Simulation summary

the gas-phase dissociative ionization e⁻ + GaCl2(AsH3) → GaCl2⁺ + AsH3 + 2 e⁻; CCSD(T)//ωB97X-D3(BJ) (remark: not checked against measurements); thermochemical threshold energy at 0 K: 8.45 eV
wurtzite AlN (P63mc), interstitial B, charge +1, no free-carrier scattering, averaged over directions; PBEsol (partly with r²SCAN force constants) + T-matrix and Boltzmann transport (remark: the same calculation in r2SCAN missed its lab check on dopants that give free carriers; the defect's scattering is probably a little low); threshold defect concentration (lowering the lattice thermal conductivity at 300 K by 10%): 4.9e+18 cm⁻³; threshold defect concentration (lowering the lattice thermal conductivity at 300 K by 50%): 7.7e+19 cm⁻³
a-InGaZnO₄, Ga atom (bonded to 4 O; 3.15 Å from the defect) at an O vacancy (charge 0; the missing O was bonded to 2 Ga and 1 Zn; nearest metals Ga at 2.3 Å, Zn at 2.7 Å, Ga at 3.1 Å, Ga at 3.2 Å and Zn at 3.5 Å); HSE06 on r²SCAN geometries (remark: such values missed their lab check; a learned potential made the glass; includes a lasting rearrangement of the glass; the sign means little, as η is near 1); quadrupole coupling C_Q of ⁷¹Ga: -12.8 MHz
Gd,Ce-codoped polar orthorhombic (Pca2_1) HfO₂ with Gd on 12.5% and Ce on 6.25% of the cation sites and compensating vacancies on 3.12% of the O sites, fully relaxed (zero stress), one Hf₂₆Gd₄Ce₂O₆₂ SQS realization, single ferroelectric domain, Voigt axes 1 ∥ long lattice vector and 3 ∥ P counted from fluorite; r2SCAN meta-GGA (remark: not checked against measurements; the polar phase is strongly distorted); piezoelectric constant e33: -0.49 C/m²; piezoelectric constant e31: -0.58 C/m²; piezoelectric constant e32: -0.65 C/m²; piezoelectric constant e15: 0.16 C/m²; piezoelectric constant e24: 0.53 C/m²
the reaction Rh(C2H4)2(acac)* → Rh(CH3C(O)CHC(CH2)O)(C2H4)2* + H* on Rh(111), acac: acetylacetonate; rev-vdW-DF2 (remark: this method puts whole depositions too far uphill); reaction energy (each species adsorbed separately): -0.34 eV
amorphous ternary oxide containing indium and gallium in a mole ratio of 1 to 1, Ga atom (with a share of the trapped electrons; neighbours O at 1.90, 1.90, 2.02 and 2.18 Å; nearest metal In at 2.65 Å; 1.71 Å from the defect) at an O vacancy holding one H (charge -1; as H on metal; the missing O was bonded to 1 In and 2 Ga; nearest metals In at 1.5 Å, Ga at 1.7 Å, Ga at 2.7 Å, Ga at 3.5 Å and In at 3.7 Å); r2SCAN meta-GGA (remark: such values missed their lab check; a learned potential made the glass; metals trap two of the electrons, and in HSE06 such forms are almost never as stable as charge +1); quadrupole coupling C_Q of ⁷¹Ga: 12.2 MHz; field-gradient asymmetry η: 0.40
short-circuited Ru(0001)/Hf₀.₅Zr₀.₅O₂(111)/Ru(0001) capacitor with a polar Pca2_1 film, 6 cation planes thick, ordered alloy, hcp Ru strained to fit the film, abrupt single-domain model, polarization counted from cubic fluorite, with La in place of all the outermost cations and 1/2 O removed for each outermost cation at its top interface, polarized away from the top interface; r²SCAN+rVV10 (remark: not checked against measurements); out-of-plane zero-field polarization of the structure in the film's middle (counted from cubic fluorite): 28.4 μC/cm²; electric displacement field in the film's middle: 26.9 μC/cm²; out-of-plane strain in the film's middle (relative to the bulk at the same in-plane lattice): 0.0 %; mean out-of-plane polar cation-anion offset in the bulk: 0.17 Å
short-circuited WN(0001)/ZrO₂(001)/WN(0001) capacitor with a polar Pca2_1 film and N-terminated electrodes, MFM stack with abrupt interfaces, single-domain FE of 8 cation layers, NiAs-type WN strained to the FE lattice, P counted from nonpolar cubic fluorite; r²SCAN+rVV10 (remark: not checked against measurements); lower principal strain of the electrode to fit the film (positive if tensile): -6.8 %; higher principal strain of the electrode to fit the film (positive if tensile): 3.3 %
near-interface O vacancy in interface model 2 of SiO₂ on Si(001), 5.2 Å deep in the a-SiO₂ layer measured from interface 1, bonded to 2 Si; HISS (remark: one site in one model; a metastable level in HSE06; the same calculation in HSE06 missed its lab check); transition level above valence band of Si (+2/+1): 0.67 eV
clean (110) surface of tungsten, (cyclopentadienyl)tris(dimethylamido)hafnium adsorbed on a full inhibitor layer of butyl(dimethylamino)dimethylsilane (bound by SiMe2(nBu)(NMe2) → SiC8H20N* + ½ H2; 2.0 per nm²), less one molecule per cell,, surface cell area 1.48 nm²; optB88-vdW//r²SCAN+rVV10 (remark: not checked against measurements; it binds more strongly between the inhibitors); molecular adsorption energy (negative if bound): -1.17 eV
gas-phase dissociative ionization e⁻ + Se(NMe2) → Se + NMe2⁺ + 2 e⁻; CCSD(T)//ωB97X-D3(BJ) (remark: not checked against measurements; a ground state's spin is unsure; the ion is taken intact, though it has a lower isomer); thermochemical threshold energy at 0 K: 11.39 eV
reactant complex of the gas-phase reaction CoCp(CO) + SiF(OH)(OSiH3)2 → CoH(OSiF(OSiH3)2)Cp(CO), triplet; second reactant: a molecular model of a silanol beside a fluoride; surface modeled: silica; PBE0-D3(BJ)//ωB97X-D3(BJ) (remark: not checked against measurements); enthalpy at 298 K relative to the separated reactants: -40.4 kJ/mol
Pca2₁ Hf₀.₅Zr₀.₅O₂ with Y on 6.25% and Ta on 6.25% of the cation sites, fully relaxed (zero stress), one Hf₁₄Zr₁₄Y₂Ta₂O₆₄ SQS realization, single ferroelectric domain, Voigt axes 1 ∥ long lattice vector and 3 ∥ P counted from fluorite; DFT-LDA (remark: not checked against measurements); elastic constant C11: 406 GPa; elastic constant C22: 400 GPa; elastic constant C33: 380 GPa; elastic constant C23: 136 GPa; elastic constant C13: 131 GPa; elastic constant C12: 167 GPa
SnZn₂O₄ (P4₁22), Pb-on-Zn substitution (Pb_Zn), 4c site, 4-fold coordinated by oxygen, average site–O distance 1.99 Å; HSE06 hybrid DFT; distance from the Pb atom to its nearest neighbour, O (charge +2): 2.03 Å; displacement of the Pb atom from the lattice site (charge +2): 0.02 Å; distance from the Pb atom to its nearest neighbour, O (charge +1): 2.14 Å; displacement of the Pb atom from the lattice site (charge +1): 0.02 Å; distance from the Pb atom to its nearest neighbour, O (charge 0): 2.24 Å; displacement of the Pb atom from the lattice site (charge 0): 0.03 Å
h-BN (P6₃/mmc), H interstitial (Hᵢ), experimental lattice constants, q = +1; r2SCAN meta-GGA; Bader charge of N (one atom 1.0 Å from the defect's centre): -2.00 e; Bader charge of B (mean over 3 atoms 2.0 Å from the defect's centre): 2.21 e; Bader charge of B (one atom 2.1 Å from the defect's centre): 2.20 e; Bader charge of N (mean over 3 atoms 2.5 Å from the defect's centre): -2.22 e; Bader charge of N (mean over 6 atoms 2.8 Å from the defect's centre): -2.22 e; Bader charge of B (one atom 3.2 Å from the defect's centre): 2.23 e
Σ5 (001) twist grain boundary in bcc Ta; r2SCAN meta-GGA (remark: not checked against measurements; the cut leaves faces that lie above the crystal's plain ones); work of separation: 4.77 J/m²